{"compound": "CePt2Au3", "space_group": "Imm2", "method": "r2SCAN meta-GGA", "ρ [g/cc]": 16.20, "decomposition energy ΔE_d (compound minus competing phases) [meV per atom]": -9, "atomization energy per atom [eV per atom]": 4.94, "electronic density of states at the Fermi level N(E_F) [per eV per atom]": 0.38}
{"compound": "Ga3AlN4", "space_group": "Pm, #6", "method": "r2SCAN meta-GGA", "electron-phonon coupling strength calculated with r2SCAN at a hole concentration of 0.1 per atom": 0.21, "ω_log (r2SCAN, 0.1 holes/atom) [meV]": 34.3, "T_c (anisotropic, r2SCAN, 0.1 holes/atom) [K]": 0.0, "SC transition temperature (r2SCAN, hole-doped, 0.1 h⁺/atom) [K]": 0.0}
{"compound": "La6UO12", "space_group": "R-3", "method": "HSE06 hybrid DFT", "calculated smallest direct band-gap energy E_g,dir [eV]": 3.76}
{"compound": "wolframite-type scandium tantalate", "method": "Boltzmann equation in r²SCAN", "relative coherence contribution to the lattice thermal conductivity at 300 K (BTE, r2SCAN) [%]": 4.09, "ratio of κ_L in the most conductive direction to that in the least conductive at 300 K (Boltzmann transport, r²SCAN)": 1.77, "r2SCAN phonon thermal conductivity κ_ph in the direction of poorest heat conduction at 300 K [W/(m·K)]": 6.74, "mean phonon Γ/ω at 300 K (r2SCAN BTE) [%]": 1.58, "direction-averaged lattice contribution to the thermal conductivity at 300 K from Boltzmann transport theory at the r2SCAN level [W/(m·K)]": 9.44}